Calculations on an O atom (bonded to 2 Ga and 1 Zn; 3.67 Å from the defect) at interstitial H (charge +1; as a hydroxyl; nearest metals In at 2.6 Å, Zn at 2.6 Å, Ga at 2.7 Å, In at 2.8 Å and Zn at 2.8 Å) in low-density amorphous InGaZnO4 (5.24 g/cm³) with LAK on r2SCAN geometries (remark: such values missed their lab check; a learned potential made the glass) yield a ¹⁷O C_Q of -2.44 MHz.
Calculations on an O atom (bonded to 3 In and 1 Zn; to 3 In without the defect; 3.38 Å from the defect) at interstitial H (charge -1; as a hydroxyl; nearest metals In at 2.6 Å, Ga at 2.7 Å, In at 2.8 Å, In at 2.9 Å and In at 2.9 Å) in a-In–Ga–Zn–O with cation ratio In:Ga:Zn = 2:2:1 with r2SCAN (remark: such values missed their lab check; a learned potential made the glass; the structure isn't a minimum in HSE06; metals trap two of the electrons, and in HSE06 such forms are almost never as stable as charge +1; includes a lasting rearrangement of the glass) yield a ¹⁷O C_Q of -2.51 MHz and an electric field gradient asymmetry parameter of 0.66.
Calculations on an O atom (bonded to 3 In; 3.49 Å from the defect) at interstitial H (charge -1; as H on metal; nearest metals In at 1.9 Å, In at 2.1 Å, In at 2.9 Å, In at 3.2 Å and In at 3.7 Å) in a-In–Ga–Zn–O with cation ratio In:Ga:Zn = 3:1:1 with r2SCAN (remark: such values missed their lab check; a learned potential made the glass; usually not the lowest form at this charge; includes a lasting rearrangement of the glass) yield a ¹⁷O C_Q of 4.80 MHz and an electric field gradient asymmetry parameter of 0.28.
With HSE06 on r2SCAN geometries, we obtain for an O atom (bonded to 1 In, 1 Ga and 1 Zn; 2.80 Å from the defect) at interstitial H (charge +1; as a hydroxyl; nearest metals Zn at 2.5 Å, Zn at 2.5 Å, Zn at 2.5 Å, In at 2.6 Å and In at 2.7 Å) in a-In–Ga–Zn–O with cation ratio In:Ga:Zn = 2:1:2 (remark: such values missed their lab check; a learned potential made the glass; the structure isn't a minimum in HSE06) a ¹⁷O C_Q of 4.30 MHz.